- Zn$_{15}$Mn$_{2}$Ca$_{2}$ (R$\bar{3}$m): r2SCAN number of electrons in occupied 3d states per Mn atom 5.7, occupied Mn 3d band center relative to the Fermi level -3.44 eV, number of electrons in occupied 3d states per Zn atom 10, occupied Zn 3d band center relative to the Fermi level -7.72 eV
- C$_{12}$H$_{16}$Cl$_{3}$Cu$_{3}$N$_{4}$ (P$\bar{1}$): r²SCAN+rVV10 number of electrons in occupied 2p states per C atom 2.6, C 2p-band center vs. VBM (occupied states) -6.22 eV, number of electrons in occupied 3p states per Cl atom 5.6, Cl 3p-band center vs. VBM (occupied states) -3.60 eV
- AlMg$_{2}$ (P$\bar{6}$2m): r2SCAN number of electrons in occupied 3p states per Al atom 3.3, occupied Al 3p band center relative to the Fermi level -2.66 eV
- IrNi$_{5}$Hf$_{2}$ (Pbam): r2SCAN number of electrons in occupied 5d states per Hf atom 3.2, occupied Hf 5d band center relative to the Fermi level -3.20 eV, number of electrons in occupied 3d states per Ni atom 8.8, occupied Ni 3d band center relative to the Fermi level -1.88 eV, number of electrons in occupied 5d states per Ir atom 8.1, occupied Ir 5d band center relative to the Fermi level -3.15 eV
- MoCs$_{2}$Se$_{4}$ (Pnma): r²SCAN+rVV10 number of electrons in occupied 5p states per Cs atom 6.0, Cs 5p-band center vs. VBM (occupied states) -7.68 eV, number of electrons in occupied 4d states per Mo atom 5.0, number of electrons in occupied 4p states per Se atom 4.6, Se 4p-band center vs. VBM (occupied states) -1.69 eV
- ZnPtZr$_{2}$ (P4/mmm): r2SCAN number of electrons in occupied 4d states per Zr atom 3.2, occupied Zr 4d band center relative to the Fermi level -2.43 eV, number of electrons in occupied 5d states per Pt atom 8.9, occupied Pt 5d band center relative to the Fermi level -4.11 eV, number of electrons in occupied 3d states per Zn atom 9.9, occupied Zn 3d band center relative to the Fermi level -7.52 eV
- Ga$_{2}$Y$_{2}$GeSi (Amm2): r2SCAN number of electrons in occupied 4d states per Y atom 2.2, occupied Y 4d band center relative to the Fermi level -2.56 eV, number of electrons in occupied 4s states per Ga atom 1.1, occupied Ga 4s band center relative to the Fermi level -6.52 eV, number of electrons in occupied 4p states per Ga atom 2.1, occupied Ga 4p band center relative to the Fermi level -3.87 eV
- AlCu$_{2}$Ba$_{2}$F$_{11}$ (P3$_{2}$): r²SCAN+U number of electrons in occupied 5p states per Ba atom 6.0, Ba 5p-band center vs. VBM (occupied states) -9.27 eV, number of electrons in occupied 3d states per Cu atom 9.1, Cu 3d-band center vs. VBM (occupied states) -2.41 eV, number of electrons in occupied 3p states per Al atom 0.5, Al 3p-band center vs. VBM (occupied states) -3.79 eV
- 3R-WS$_{2}$ (R3m): r²SCAN+rVV10 number of electrons in occupied 5d states per W atom 4.9, W 5d-band center vs. VBM (occupied states) -4.01 eV, number of electrons in occupied 3p states per S atom 4.3, S 3p-band center vs. VBM (occupied states) -4.27 eV
- ZrCa$_{6}$Se$_{8}$ (Fm$\bar{3}$m): r²SCAN+rVV10 number of electrons in occupied 4d states per Zr atom 2.5, number of electrons in occupied 4p states per Se atom 5.2, Se 4p-band center vs. VBM (occupied states) -1.68 eV
- AlSb$_{2}$Se$_{2}$Cl$_{4}$ (P$\bar{1}$): r²SCAN+rVV10 number of electrons in occupied 3p states per Cl atom 5.5, Cl 3p-band center vs. VBM (occupied states) -3.35 eV
- Li2YMnSe4 (P2/m): r2SCAN number of electrons in occupied 4d states per Y atom 1.9, number of electrons in occupied 3d states per Mn atom 5.3, occupied Mn 3d band center relative to the Fermi level -3.32 eV, number of electrons in occupied 4p states per Se atom 4.9, occupied Se 4p band center relative to the Fermi level -2.39 eV
- C$_{10}$H$_{6}$O$_{2}$N$_{2}$F$_{6}$ (P$\bar{1}$): r²SCAN+rVV10 number of electrons in occupied 2p states per C atom 2.3, C 2p-band center vs. VBM (occupied states) -5.72 eV, number of electrons in occupied 1s states per H atom 0.6, H 1s-band center vs. VBM (occupied states) -6.61 eV, number of electrons in occupied 2p states per O atom 4.6, O 2p-band center vs. VBM (occupied states) -3.71 eV
- Ca3Pd2Au2Ge4 (Immm): r2SCAN number of electrons in occupied 4d states per Pd atom 9.3, occupied Pd 4d band center relative to the Fermi level -3.68 eV, number of electrons in occupied 5d states per Au atom 9.7, occupied Au 5d band center relative to the Fermi level -5.27 eV, number of electrons in occupied 4s states per Ge atom 1.5, occupied Ge 4s band center relative to the Fermi level -8.96 eV
- Y$_{5}$Si$_{2}$Sb$_{2}$ (Cmce): r²SCAN+rVV10 number of electrons in occupied 5p states per Sb atom 3.9, occupied Sb 5p band center relative to the Fermi level -2.91 eV
- C$_{12}$H$_{8}$O$_{4}$ (P$\bar{1}$): r²SCAN+rVV10 number of electrons in occupied 2p states per C atom 2.6, C 2p-band center vs. VBM (occupied states) -5.10 eV, number of electrons in occupied 1s states per H atom 0.6, H 1s-band center vs. VBM (occupied states) -6.28 eV, number of electrons in occupied 2p states per O atom 4.6, O 2p-band center vs. VBM (occupied states) -4.71 eV
- HfKRbO$_{3}$ (C2/c): r2SCAN number of electrons in occupied 2p states per O atom 5.1, O 2p-band center vs. VBM (occupied states) -1.26 eV
- olivine FeLiAsO$_{4}$ (Pnma): r²SCAN+U number of electrons in occupied 2p states per O atom 5.1, O 2p-band center vs. VBM (occupied states) -4.37 eV
- HfRhCuSn (F-43m): r2SCAN number of electrons in occupied 5d states per Hf atom 3.2, occupied Hf 5d band center relative to the Fermi level -2.86 eV, number of electrons in occupied 4d states per Rh atom 8.4, occupied Rh 4d band center relative to the Fermi level -2.91 eV, number of electrons in occupied 3d states per Cu atom 9.7, occupied Cu 3d band center relative to the Fermi level -3.56 eV
- GaIn$_{3}$Ca$_{4}$ (P4/mmm): r2SCAN number of electrons in occupied 5s states per In atom 1.6, occupied In 5s band center relative to the Fermi level -5.31 eV, number of electrons in occupied 5p states per In atom 2.7, occupied In 5p band center relative to the Fermi level -1.59 eV, number of electrons in occupied 4s states per Ga atom 1.6, occupied Ga 4s band center relative to the Fermi level -5.83 eV
- PtY$_{2}$Ge$_{2}$ (C2/m): r2SCAN number of electrons in occupied 4p states per Ge atom 3.0, occupied Ge 4p band center relative to the Fermi level -3.21 eV
- C$_{28}$H$_{40}$N$_{4}$O$_{4}$ (P$\bar{1}$): r²SCAN+rVV10 number of electrons in occupied 2p states per C atom 2.8, C 2p-band center vs. VBM (occupied states) -4.64 eV, number of electrons in occupied 1s states per H atom 0.7, H 1s-band center vs. VBM (occupied states) -5.06 eV, number of electrons in occupied 2p states per O atom 4.7, O 2p-band center vs. VBM (occupied states) -2.49 eV
- AgLa$_{2}$Si (Amm2): r2SCAN number of electrons in occupied 5d states per La atom 2.1, occupied La 5d band center relative to the Fermi level -1.69 eV, number of electrons in occupied 4f states per La atom 0.1, occupied La 4f band center relative to the Fermi level -1.28 eV, number of electrons in occupied 4d states per Ag atom 9.7, occupied Ag 4d band center relative to the Fermi level -5.31 eV
- ZnCu$_{14}$Pt (Amm2): r2SCAN number of electrons in occupied 5d states per Pt atom 9.3, occupied Pt 5d band center relative to the Fermi level -3.68 eV, number of electrons in occupied 3d states per Cu atom 9.8, occupied Cu 3d band center relative to the Fermi level -2.93 eV, number of electrons in occupied 3d states per Zn atom 10, occupied Zn 3d band center relative to the Fermi level -7.66 eV